r2SCAN+rVV10 run on Sc3BC3 (P4/mmm) finished: E_f = -0.74 eV atom⁻¹
HSE06+D3(BJ) run on Hf3Sn2Se5Te5 (P1), neutral Te vacancy (site 3 of 5), 30-atom cell, from the pure elements (remark: doubtful: it includes the strain energy of another functional's geometry) finished: formation energy E_f = 2.85 eV
r2SCAN run on LiAgGa2S4 (I-4), neutral V_Ga (site 2 of 2), calculated in a cell of 32 atoms finished: net spin magnetic moment per cell = 2.999 μB, largest on-site spin moment = 0.320 μB
PBEsol run on Y5AuTe4, (001)-oriented film, thickness t ≈ 9 Å (ordered-cell indices), Sc substitution at the outermost Y sites finished: work function = 3.49 eV
OFR2 run on MgLa2P2 (P4/mbm) finished: calculated band gap = 0.00 eV
HISS run on (101) Cu2PSe4 surface (I-42m), 9.7 Å slab finished: work function = 6.15 eV
r2SCAN+SOC run on CsCaSbBr6 (P312) (remark: doubtful: it includes the strain energy of another functional's geometry) finished: E_f = -1.66 eV atom⁻¹
SOGGA run on W2Rh3Zn (P4/mmm), neutral V_Zn, calculated in a cell of 24 atoms finished: density of states within about 0.4 eV of the Fermi energy = 0.699 states/eV per atom
PBEsol run on ordered SnSi2.5Ge2.5C (P1), neutral Ge_Sn (next to 4 Ge), 28-atom cell, μi = μi(pure element) finished: formation energy E_f = -0.50 eV
PBEsol run on Pt5Al (P-62m) finished: density of states within about 0.4 eV of the Fermi energy = 0.946 states/eV per atom
HSE06 run on ordered Ta0.5Nb0.5P (Pc), neutral V_Nb (site 2 of 2), 32-atom cell, μi = μi(pure element) (remark: doubtful: it includes the strain energy of another functional's geometry) finished: formation energy E_f = 5.36 eV
rev-vdW-DF2 run on YTiPt (P-62m) finished: calculated band gap = 0.00 eV
PBEsol run on BaCa2Zn11 (Immm) finished: aggregate compressional wave velocity VP = 4.024 km/s, transverse sound velocity vt of the polycrystalline aggregate = 2.175 km/s, ΘD (elastic) = 273.7 K
r2SCAN run on Cr2Co (I4/mmm), neutral V_Cr, calculated in a cell of 27 atoms finished: density of states within about 0.4 eV of the Fermi energy = 0.951 states/eV per atom
PBEsol run on Sc2O (P-3m1), (11-20) surface, 8.0 Å film finished: work function = 3.16 eV
WC run on NaNiSO4F (C2/c), Li substituting for Na, 1 in 4 (remark: not the ground state; doubtful) finished: calculated largest energy gap near the Fermi level = 1.974 eV